diamond-cubic Ge in Fd-3m, vacancy of Ge next to interstitial H, at the measured lattice, charge 0, spin 1/2, about Cs symmetry, nucleus: Ge with 3 Ge at 2.46 to 2.55 Å and 1 H at 2.72 Å, 3.57 Å from the atom with the most spin, mean of 2 alike by r²SCAN on HSE06 geometries (remark: probably depends on the cell's size; sensitive to the k-mesh; the isotropic part lacks core polarization) => isotropic ⁷³Ge hyperfine coupling a -31.8 MHz, axial ⁷³Ge hyperfine coupling b (A∥ = a + 2b) -1.89 MHz